Computed values

1. Sr6Ca2YO9 [P-31m]: r2SCAN+rVV10 net moment 0.00 μB/atom
2. Pd$_3$As$_2$Se$_8$ [P$\bar{3}$m1]: r2SCAN+rVV10 net moment 0.00 μB/atom
3. Ag2PbTe2 [P-3m1]: r2SCAN meta-GGA net moment 0.00 μB/atom
4. Lu2AgAsTe2 [R-3m]: r2SCAN+rVV10 net moment 0.00 μB/atom
5. γ-copper(I) iodide [F$\bar{4}$3m]: HSEsol net moment 0.00 μB/atom
6. HgInO$_2$ [R$\bar{3}$m]: r2SCAN meta-GGA net moment 0.00 μB/atom
7. Ga$_3$OCl$_4$ [P$\bar{1}$]: r2SCAN+rVV10 net moment 0.00 μB/atom
8. cadmium (Cd) [Fm$\bar{3}$m]: r2SCAN+rVV10 net moment 0.00 μB/atom
9. RuIr4Te6Se4 [C2/m]: r2SCAN+rVV10 net moment 0.00 μB/atom
10. LaNi$_4$Pd$_8$ [I4/mmm]: r2SCAN meta-GGA net moment 0.36 μB/atom
11. Sr$_3$PbO$_4$ [Pm$\bar{3}$m]: r2SCAN meta-GGA net moment 0.00 μB/atom
12. Zn$_2$BeSe$_2$Br$_2$ [P$\bar{4}$m2]: HSE06 hybrid DFT net moment 0.00 μB/atom
13. HfTa$_2$MoC$_4$ [R$\bar{3}$m]: r2SCAN meta-GGA net moment 0.00 μB/atom
14. Ag$_6$Sn [R$\bar{3}$m]: r2SCAN meta-GGA net moment 0.00 μB/atom
15. ZnBe3Se4 [I-42m]: HSE06 hybrid DFT net moment 0.00 μB/atom
16. Li2MgZnTi12N16 [P4/mmm]: r2SCAN meta-GGA net moment 0.00 μB/atom
17. CaBi2Ta2O9 [C2/m]: r2SCAN+rVV10 net moment 0.00 μB/atom
18. Ba3LaTi4O12 [R32]: r2SCAN meta-GGA net moment 0.00 μB/atom
19. CsCuHg5As4Te4Se8 [I-4]: r2SCAN+rVV10 net moment 0.00 μB/atom
20. InAl3As4 [P-43m]: r2SCAN meta-GGA net moment 0.00 μB/atom
21. CdBeTeSe [R3m]: HSE06 hybrid DFT net moment 0.00 μB/atom
22. Pb$_4$Sn$_2$Sb$_2$O$_{13}$ [C222$_1$]: r2SCAN meta-GGA net moment 0.00 μB/atom
23. La$_3$Mg$_2$As$_2$S$_2$ [R$\bar{3}$m]: r2SCAN+rVV10 net moment 0.00 μB/atom
24. Ge3SiO8 [P21/c]: r2SCANh net moment 0.00 μB/atom